Computed values

We ran N12-SX on the point defect S$_{O}$ (3-fold site) in RbLiZnO$_{2}$ (space group C2/m, no. 12) (8.33% S substitution) and found that its computed largest spacing between adjacent energy levels near the Fermi level is 3.787 eV and its computed HOMO-LUMO gap is 3.787 eV.

We ran r2SCAN+rVV10 on the point defect Vac$_{Al}$[0] in VAl$_{2}$Cl$_{8}$ (space group C2/c, no. 15) (44-atom supercell) and found that its computed largest spacing between adjacent energy levels near the Fermi level is 0.792 eV and its computed HOMO-LUMO gap is 0.171 eV.

When the point defect In$_{Zn}$ in LiNbO3-type zinc metagermanate (1 out of 8) is calculated with DFT-HSE06, the computed largest spacing between adjacent energy levels near the Fermi level is 3.086 eV and the computed HOMO-LUMO gap is 0.000 eV.

When 2H-copper aluminum oxide is calculated with WC, the computed largest spacing between adjacent energy levels near the Fermi level is 1.939 eV and the computed HOMO-LUMO gap is 1.939 eV.

We ran SCAN0 on the point defect V$_{O}$[0] (site 5 of 8) in Ti$_{3}$SiO$_{8}$ (space group Pm, no. 6) (24-atom supercell) and found that its computed largest spacing between adjacent energy levels near the Fermi level is 2.903 eV and its computed HOMO-LUMO gap is 2.492 eV.

We ran rev-vdW-DF2 on Al$_{2}$AsSb (space group P3m1, no. 156) and found that its computed largest spacing between adjacent energy levels near the Fermi level is 0.511 eV and its computed HOMO-LUMO gap is 0.511 eV.

When the point defect Ga$_{In}$[0] (site 3 of 5) in In$_{5}$Ga$_{3}$N$_{8}$ (space group Pm, no. 6) (32-atom supercell) is calculated with DFT-HSE06, the computed largest spacing between adjacent energy levels near the Fermi level is 1.313 eV and the computed HOMO-LUMO gap is 1.313 eV.

When Cs$_{2}$LiMnH$_{6}$ (space group P$\bar{3}$m1, no. 164) is calculated with DFT-HSE06 (remark: doubtful), the computed largest spacing between adjacent energy levels near the Fermi level is 2.667 eV.